Computed values

1. Ag2Al (C2/c), (001) surface, 4.6 Å film: MGGAC (remark: doubtful) electronic DOS in a window of about ±0.2 eV centered on the Fermi energy 0.369 states/eV per atom
2. Hf3PdNi2Al3 (P-62m), (10-10) surface, 18.0 Å film: PBEsol electronic DOS in a window of about ±0.2 eV centered on the Fermi energy 0.535 states/eV per atom
3. Pd2Pt4Nb, (110) film, film thickness ~11 Å, plane indexed on the ordered lattice, Zn replacing the outermost Pd atoms: HSE06 electronic DOS in a window of about ±0.2 eV centered on the Fermi energy 0.439 states/eV per atom
4. InZr4GeN2(11-20) surface (#187), 8.1 Å thick: r2SCAN electronic DOS in a window of about ±0.2 eV centered on the Fermi energy 0.512 states/eV per atom
5. In4La3Mg2 (#12): HSE06 electronic DOS in a window of about ±0.2 eV centered on the Fermi energy 0.468 states/eV per atom
6. Zn2IrSr(11-20) surface (#166), 10.7 Å thick: PBEsol electronic DOS in a window of about ±0.2 eV centered on the Fermi energy 0.572 states/eV per atom
7. TaHfSi, (100) film, film thickness ~11 Å, plane indexed on the ordered lattice, Zr replacing the outermost Ta atoms: r2SCAN electronic DOS in a window of about ±0.2 eV centered on the Fermi energy 0.691 states/eV per atom
8. Mg4ZrAg5 (P4/mmm): GAM electronic DOS in a window of about ±0.2 eV centered on the Fermi energy 0.502 states/eV per atom
9. Au2NiLa(0 0 1) surface (#63), 15.0 Å thick: HSE06 electronic DOS in a window of about ±0.2 eV centered on the Fermi energy 0.347 states/eV per atom
10. Ir2YP2(1 0 0) surface (#129), 6.1 Å thick: r2SCAN electronic DOS in a window of about ±0.2 eV centered on the Fermi energy 0.486 states/eV per atom
11. Sn3YLa4(1 0 1) surface (#140), 13.9 Å thick: r2SCAN electronic DOS in a window of about ±0.2 eV centered on the Fermi energy 1.062 states/eV per atom
12. Hf6Si2P(10-10) surface (#189), 18.6 Å thick: HSE06 electronic DOS in a window of about ±0.2 eV centered on the Fermi energy 0.366 states/eV per atom
13. ScNbGe (I4/mmm), (001) surface, 7.4 Å film: HSE06 electronic DOS in a window of about ±0.2 eV centered on the Fermi energy 0.329 states/eV per atom
14. SbVS4 (#10), sheet, 3L: r²SCAN+D3(BJ) (remark: doubtful) electronic DOS in a window of about ±0.2 eV centered on the Fermi energy 0.332 states/eV per atom
15. ZrNi2Ge2(1 0 0) surface (#129), 7.6 Å thick: r2SCAN electronic DOS in a window of about ±0.2 eV centered on the Fermi energy 0.656 states/eV per atom
16. CoHfSi(0 1 0) surface (#62), 5.7 Å thick: LDA electronic DOS in a window of about ±0.2 eV centered on the Fermi energy 0.670 states/eV per atom
17. ZnCuHf (#189): PBEsol electronic DOS in a window of about ±0.2 eV centered on the Fermi energy 0.627 states/eV per atom, isotropic shear modulus μ (Hill approximation) 59.39 GPa, Young's modulus (Voigt–Reuss–Hill average) 156.3 GPa, C11 215.1 GPa, C12 81.46 GPa, C13 129.7 GPa
18. SnAg8(0 0 1) surface (#139), 4.1 Å thick: HISS (remark: doubtful) electronic DOS in a window of about ±0.2 eV centered on the Fermi energy 0.302 states/eV per atom
19. MgPd3Cu2 (P-3m1), (10-10) surface, 14.7 Å film: HSE06 electronic DOS in a window of about ±0.2 eV centered on the Fermi energy 0.195 states/eV per atom
20. InTi5 (#38): TASK electronic DOS in a window of about ±0.2 eV centered on the Fermi energy 0.984 states/eV per atom
21. Mo2V(0 0 1) surface (#139), 18.4 Å thick: MVS electronic DOS in a window of about ±0.2 eV centered on the Fermi energy 1.008 states/eV per atom
22. W3Ta (#71): optB86b-vdW electronic DOS in a window of about ±0.2 eV centered on the Fermi energy 0.377 states/eV per atom, average electron speed at the Fermi level 7.779 10⁵ m/s
23. TiMnRhGe, (110) film, about 13 Å thick, with Sn for the outermost Ge: PBEsol electronic DOS in a window of about ±0.2 eV centered on the Fermi energy 0.558 states/eV per atom, spin polarization ratio near the Fermi energy -35.99 %, largest single-site spin moment (m_max) 2.582 μB
24. Mo2TaC(11-20) surface (#194), 7.5 Å thick: HSE06 electronic DOS in a window of about ±0.2 eV centered on the Fermi energy 0.551 states/eV per atom